PBEsol on HSE06 geometries run on 4H-SiC (P63mc), B on C's site next to Cl on C's site, 4H polytype, charge -1, spin 1/2, on the hexagonal site of C and the quasi-cubic site of C, about C1 symmetry, nucleus: Cl with 3 Si at 2.20 to 2.45 Å, part of the defect, 2.45 Å from the atom with the most spin finished: ³⁵Cl NQCC = 16.1 MHz, N↑ − N↓ in the atom's Voronoi cell = 0.017 electrons